With SG4, we obtain for the (110) facet of francium potassium yttrium bromide (Fr2KYBr6) (Fm-3m, #225) (8.2 Å film) a calculated Eg (direct) of 4.056 eV.
With HSE06, we obtain for a (11-20)-oriented Mg2Cd3SSe4 surface (R3m, #160) (8.4 Å film) a calculated Eg (direct) of 2.756 eV.
With r²SCAN+rVV10, we obtain for the (11-20) surface of InAl2NAs2 (P3m1) (5.8 Å film) a calculated Eg (direct) of 1.121 eV.
With HISS+SOC, we obtain for a (100)-oriented Ca4BiTe2Br surface (I4/mmm, #139) (15.7 Å film) a calculated Eg (direct) of 1.714 eV.
With HISS+SOC, we obtain for a (110)-oriented half-Heusler lithium zinc arsenide surface (F-43m, #216) (16.6 Å film) a calculated Eg (direct) of 1.849 eV. Experimentally, bulk LiZnAs (F-43m) has a band gap of 1.51 eV.
Calculations on a (010)-oriented brookite titanium(IV) oxide surface (Pbca, #61) (9.2 Å film) with HSE06 yield a calculated Eg (direct) of 4.130 eV. In experiments on bulk TiO2 (brookite, Pbca), the band gap is 3.2 eV.
Calculations on a 2D sheet of W2SeTe3 (P2_1/m, #11) (2 layers) with HSE12s yield a calculated Eg (direct) of 1.370 eV.
Calculations on a (010)-oriented Rb2Cd2OSe2 surface (C2/m, #12) (6.4 Å film) with HSE06 yield a calculated Eg (direct) of 2.401 eV.
Calculations on calcium zinc oxide (Ca5ZnO6) (C2/m, #12) with HISS yield a calculated Eg (direct) of 6.125 eV.
With HSE06, we obtain for a (100) film of CdHgS2 (about 10 Å thick ({110} on the underlying cubic axes), with Se for the outermost S) a calculated Eg (direct) of 1.742 eV.
With LDA, we obtain for a 2D sheet of CaOBr (C2/m, #12) (3 layers) a calculated Eg (direct) of 2.903 eV.
With HISS, we obtain for a (110)-oriented In2PSb surface (I-42d, #122) (6.6 Å film) a calculated Eg (direct) of 1.308 eV.
With v2-sregTM, we obtain for the (010) surface of FeAsTe (P21/c) (9.1 Å film) (remark: doubtful: the gap is so narrow that the bands may be crossed or inverted) a calculated Eg (direct) of 0.172 eV.
Calculations on strontium copper selenide (SrCu2Se2) (P-3m1, #164) with HSE06 yield a calculated Eg (direct) of 1.659 eV.
With HSE03, we obtain for the (100) facet of tantalum aluminum oxide (Ta2AlO6) (P4_2/mnm, #136) (9.3 Å film) a calculated Eg (direct) of 1.584 eV.
Calculations on the (100) facet of calcium magnesium antimonide (CaMgSb2) (Pmmn, #59) (4.4 Å film) with r²SCAN yield a calculated Eg (direct) of 0.589 eV.